Within r2SCAN meta-GGA, Al_i (q = 0) in Al3 In5 Sb8 [No. 8] (48 atoms/cell) is found to have a calculated largest energy gap near the Fermi level of 0.441 eV and a calculated highest occupied to lowest unoccupied eigenvalue gap of 0.000 eV.

Within r2SCAN meta-GGA, Au1 Pd6 Sb2 [No. 12] is found to have a formation energy from the elements of -0.32 eV/atom.

Within HSE06+D3(BJ), P_S in Mo1 S1 Se3 W1 [No. 25] (1 of 8 replaced) (remark: doubtful: the k-mesh, or the interpolation on it, may be too coarse) is found to have a calculated largest energy gap near the Fermi level of 0.885 eV, a net spin magnetic moment per cell of 1 Bohr magnetons and a highest spin moment of any atom of 0.128 Bohr magnetons.

Zr_Nb in Mo5 Nb3 [No. 229] (1 of 12 replaced) was studied in r2SCAN+SOC, where its density of states within about 0.4 eV of the Fermi energy equals 0.573 states/eV per atom.

N6 Ti5 Zr1 [No. 123] was studied in r2SCAN meta-GGA, where its a equals 3.051 angstrom and its length of lattice vector c equals 12.90 angstrom.

Within HSE06 hybrid DFT, the (110) facet of C1 Si1 V3 [No. 63] (5.8 Å thick) is found to have a density of states within about 0.2 eV of the Fermi energy of 0.510 states/eV per atom.

Ru_Ta in N4 Nb1 Ta1 V2 [No. 187] (1 of 4 replaced) was studied in PBEsol+DMFT, where its maximum long-time d-shell magnetic moment in the paramagnetic phase equals 0.772 Bohr magnetons and its largest instantaneous d-shell magnetic moment equals 1.711 Bohr magnetons.

Within HSE06 hybrid DFT, As1 Cs1 Zn1 [No. 187] is found to have an electron band mass of 0.10 mₑ.

The (101) facet of Ag1 Sr5 Zn4 [No. 123] (7.5 Å thick) was studied in DFT (PBEsol), where its surface formation energy equals 0.70 J m⁻².

wurtzite cadmium monosulfide [No. 186] was studied in HSE06 hybrid DFT, where its calculated band gap E_g equals 2.19 eV. In experiments on it, the band gap is 2.45 eV (298 K).

Within BEEF-vdW, Cr1 Mn1 Ru2 [No. 12] is found to have a total magnetic moment per atom of 1.24 μB/atom.

The (110) facet of Cr3 Pd2 [No. 139] (5.9 Å thick) was studied in DFT (PBEsol) (remark: doubtful), where its surface formation energy equals 2.44 J m⁻².

The (10-10) facet of Co2 Ga3 Ni1 [No. 164] (10.5 Å thick) was studied in SevenNet-0 (machine-learned potential), where its surface formation energy equals 1.37 J m⁻².

Within DFT (PBEsol), the (11-20) facet of Ba1 Sr1 Te2 [No. 160] (7.0 Å thick) is found to have an E_vac − E_CBM of 2.30 eV.

Cu_Mo in D019 MoIr3 (1 of 6 replaced) was studied in HSE06 hybrid DFT, where its energy of substitution equals 1.38 eV.

Within DFT (PBEsol), Au1 La1 Pd2 [No. 51] is found to have a density of states within about 0.4 eV of the Fermi energy of 0.390 states/eV per atom.